Sc₃Pt₂In in P4/mmm by vdW-DF2 -> mean density of states in a window of roughly ±0.2 eV centred on E_F 0.752 states/eV per atom
Ti₂TaMn₃ in P4/mmm, (110) face, 6.3 Å thick film by PBEsol -> mean density of states in a window of roughly ±0.2 eV centred on E_F 1.080 states/eV per atom, spin polarization near E_F -38.63 %, maximum site-projected spin moment 2.099 Bohr magnetons
CoAuIn in P3m1, (112̄0) face, 6.7 Å thick film by vdW-DF-cx -> mean density of states in a window of roughly ±0.2 eV centred on E_F 1.021 states/eV per atom, spin polarization near E_F -58.37 %, maximum site-projected spin moment 1.672 Bohr magnetons
Ta₃TiC₄ in R3̄m, (112̄0) face, 6.2 Å thick film by PBEsol -> mean density of states in a window of roughly ±0.2 eV centred on E_F 0.439 states/eV per atom
Sr₂Cu in C2/m, (010) face, 6.4 Å thick film by vdW-DF3-opt2 (remark: doubtful) -> mean density of states in a window of roughly ±0.2 eV centred on E_F 0.745 states/eV per atom
LaY₄Au₅, (110)-oriented film, around 10 angstroms thick, outermost gold swapped out for silver by HSE06 (remark: doubtful) -> mean density of states in a window of roughly ±0.2 eV centred on E_F 0.764 states/eV per atom
Ti3V2N4 in C2/m by LDA -> mean density of states in a window of roughly ±0.2 eV centred on E_F 0.300 states/eV per atom
SrFeB in P4/nmm, (100) face, 3.7 Å thick film by HSEsol -> mean density of states in a window of roughly ±0.2 eV centred on E_F 0.401 states/eV per atom, spin polarization near E_F 38.02 %
Zr₂Ti₃Ge₄ in P2₁/c, (010) face, 10.3 Å thick film by PBEsol -> mean density of states in a window of roughly ±0.2 eV centred on E_F 0.792 states/eV per atom
SrCuPtGe₂ in I4̄m2, (100) face, 8.6 Å thick film by PBEsol -> mean density of states in a window of roughly ±0.2 eV centred on E_F 0.451 states/eV per atom
La₃Ga₂Ge₄, (001)-oriented film, approximately 8 Å thick, indexed in the unit cell of the ordered structure by HISS+SOC -> mean density of states in a window of roughly ±0.2 eV centred on E_F 0.353 states/eV per atom
Pd2Al, (001) film, about 15 Å thick, with Pt for the outermost Pd by PBEsol (remark: doubtful) -> mean density of states in a window of roughly ±0.2 eV centred on E_F 0.288 states/eV per atom
Fe₃Sn, (101̄0)-oriented film, around 9 angstroms thick, outermost tin swapped out for germanium by PBEsol -> mean density of states in a window of roughly ±0.2 eV centred on E_F 0.847 states/eV per atom, spin polarization near E_F -23.16 %, maximum site-projected spin moment 2.611 Bohr magnetons
HfNiAuAl in P3̄m1, (101̄0) face, 7.3 Å thick film by r²SCAN -> mean density of states in a window of roughly ±0.2 eV centred on E_F 0.626 states/eV per atom
Hf₂Co₃Ge, (101̄0)-oriented film, approximately 9 Å thick, indexed in the unit cell of the ordered structure by PBEsol -> mean density of states in a window of roughly ±0.2 eV centred on E_F 1.020 states/eV per atom
Sc5SnTe5 in C2/m, (100) surface, 18.4 Å film by SOGGA -> mean density of states in a window of roughly ±0.2 eV centred on E_F 0.392 states/eV per atom
Zr₂PS₂ in R3̄m by HSE06+D3(BJ) -> mean density of states in a window of roughly ±0.2 eV centred on E_F 0.314 states/eV per atom
Ti4VPd3 in P4/mmm, (110) surface, 8.1 Å film by LDA (remark: doubtful: the average over energy may be far from the value at the Fermi level itself, and can even change the other way) -> mean density of states in a window of roughly ±0.2 eV centred on E_F 1.424 states/eV per atom
Zr₅C₄ in R3̄m, (101̄1) face, 5.7 Å thick film by r²SCAN -> mean density of states in a window of roughly ±0.2 eV centred on E_F 0.649 states/eV per atom
PdIn₂ in I4/mcm by PBEsol (remark: doubtful) -> mean density of states in a window of roughly ±0.2 eV centred on E_F 0.367 states/eV per atom
AlB2-type BaGa₂ in P6/mmm, (112̄0) face, 17.5 Å thick film by TM -> mean density of states in a window of roughly ±0.2 eV centred on E_F 0.819 states/eV per atom
Hf3Mn2Pd in P4/mmm, (110) surface, 4.5 Å film by r2SCAN+rVV10 -> mean density of states in a window of roughly ±0.2 eV centred on E_F 0.737 states/eV per atom, spin polarization near E_F 0.94 %, maximum site-projected spin moment 3.333 Bohr magnetons
PdAuIn₂, (110)-oriented film, around 12 angstroms thick, outermost indium swapped out for silver by HISS -> mean density of states in a window of roughly ±0.2 eV centred on E_F 0.232 states/eV per atom
Rb₄PtAs₂ in R3̄m, (112̄0) face, 11.6 Å thick film by MS-B86bl -> mean density of states in a window of roughly ±0.2 eV centred on E_F 1.035 states/eV per atom
UCuSb₂ in P4/nmm, (100) face, 8.6 Å thick film by PBEsol -> mean density of states in a window of roughly ±0.2 eV centred on E_F 2.072 states/eV per atom, spin polarization near E_F 75.30 %, maximum site-projected spin moment 2.175 Bohr magnetons
Sc₃RhNi₂ in P4/mmm by BEEF-vdW -> mean density of states in a window of roughly ±0.2 eV centred on E_F 0.549 states/eV per atom
Cu2MoCl6 in R3 by r²SCAN -> mean density of states in a window of roughly ±0.2 eV centred on E_F 0.540 states/eV per atom, spin polarization near E_F 99.99 %, maximum site-projected spin moment 1.797 Bohr magnetons
NdRh₂B₂C in I4/mmm by PBEsol+U -> mean density of states in a window of roughly ±0.2 eV centred on E_F 1.063 states/eV per atom, spin polarization near E_F 62.64 %, maximum site-projected spin moment 3.078 Bohr magnetons
Sc₃Ir₂Ga₄, (001)-oriented film, approximately 14 Å thick, indexed in the unit cell of the ordered structure by r²SCAN -> mean density of states in a window of roughly ±0.2 eV centred on E_F 0.522 states/eV per atom
SrAgIn₂ in R3̄m, (112̄0) face, 4.7 Å thick film by LDA -> mean density of states in a window of roughly ±0.2 eV centred on E_F 0.956 states/eV per atom
AuAgIn, (001)-oriented film, around 9 angstroms thick, outermost gold swapped out for nickel by r²SCAN (remark: doubtful) -> mean density of states in a window of roughly ±0.2 eV centred on E_F 0.535 states/eV per atom
TaW4Mo5 in P4/mmm, (101) surface, 12.4 Å film by r²SCAN (remark: doubtful) -> mean density of states in a window of roughly ±0.2 eV centred on E_F 0.646 states/eV per atom